Simulation summary

epi-Si₀.₅Ge₀.₅ on (001) Si with no strain relaxation, Ge atom (bonded to 4 Si at 2.38 to 2.40 Å; 2.6 Å from the defect's centre; 7.7 Å into the Si0.5Ge0.5 from the other interface) at interstitial H (charge -1; 7.5 Å into the Si0.5Ge0.5 from the interface) in a stack; HSE06 ΔSCF (remark: atoms' shifts narrowly missed their lab check; one small model of the interface); change in the same atom's Ge 2p binding energy on introducing the defect -0.33 eV
diamond-cubic Ge, Al at a substitutional site neighboring S at a substitutional site, at the measured lattice, charge +1, atom: Ge with 3 Ge at 2.43 to 2.46 Å and 1 Al at 2.45 Å, 2.5 Å from the defect; PBEsol ΔSCF on r²SCAN geometries (remark: such values missed their lab check; one k-point can split like atoms by about 0.3 eV); ΔE_B(Ge 2p) relative to the perfect crystal -0.15 eV
zinc-blende Si₀.₅Ge₀.₅, Si-site Ga neighboring the O interstitial, an ordered alloy, charge -1, atom: Ge with 1 O at 1.82 Å, 2 Si at 2.36 to 2.37 Å and 1 Ga at 2.39 Å, 1.8 Å from the defect; HSE06 ΔSCF on r²SCAN geometries (remark: such values missed their lab check; one k-point can split like atoms by about 0.3 eV; it made Ge-O's shifts about four times too small); ΔE_B(Ge 2p) relative to the perfect crystal -0.29 eV
SiO₂/relaxed Si₀.₇₅Ge₀.₂₅(001), Ge atom (bonded to 2 Si at 2.40 to 2.45 Å and 1 Ge at 2.48 Å; 0.0 Å from the defect's centre; 1.0 Å into the Si0.75Ge0.25 from the interface) at a Ge dangling bond (backed by two Si and one Ge) (charge -1; 1.0 Å into the Si0.75Ge0.25 from the interface) in a stack; HSE06 ΔSCF (remark: atoms' shifts narrowly missed their lab check; one small model of the interface; the alloy is an ordered stand-in); Ge 2p binding energy shift referenced to the average in the interior of defect-free Si₀.₇₅Ge₀.₂₅ -1.52 eV